First-principles data

Task: estimate the DFT (r2SCAN) result for S substituting for Al at the Σ5 (210)[001] symmetric tilt grain boundary in L12 Al3Sc (substituting for Al 0.4 Å from the boundary plane, one solute atom per 1.12 nm²) (remark: not checked against measurements; the solute relaxes over 1 Å off that site).
Answer: segregation energy from substitutional solution in the Al3Sc bulk (negative when the solute is bound) -0.40 eV

Task: estimate the DFT (r2SCAN) result for Al-for-Sc substitution at the CSL interface of Al3Sc(111) and WC-type TaN(0001) (Ta-terminated) (antisite at an Sc site, 1.4 Å from the interface plane, 0.87 nm² of interface per antisite, matching 1:4 surface unit cells, rotated 0°, TaN at -1.6% and -1.6% strain) (remark: not checked against measurements; an idealized interface, with no sites tried inside the TaN).
Answer: segregation energy from substitutional solution in the Al3Sc bulk (negative when the solute is bound) -0.94 eV

Task: estimate the DFT (r2SCAN) result for Cu_Sc substitutional defect at the coincidence-site interface of Al3Sc(111) and TiN(111), the latter Ti-terminated (Sc-site substitutional solute 2.9 Å off the interface plane, 1 solute per 0.87 nm², 1:4 surface-cell ratio, 0° in-plane rotation, TiN under -3.4% and -3.4% strain) (remark: not checked against measurements; an idealized interface, with no sites tried inside the TiN).
Answer: segregation energy from substitutional solution in the Al3Sc bulk (negative when the solute is bound) -0.09 eV

Task: estimate the RPBE result for P substituting for Al at the coincidence interface of Al3Sc(111) with Ti(0001) (one solute atom per 0.87 nm², matched at 1:4 surface cells, rotated by 0°, Ti strained by -1.6% and -1.6%) (remark: not checked against measurements; an idealized interface, with no sites tried inside the Ti; a lower structure may exist; a lower, rearranged form isn't counted).
Answer: E_seg at the most stable segregation site, relative to a substitutional site in bulk Al3Sc (negative if bound) -0.87 eV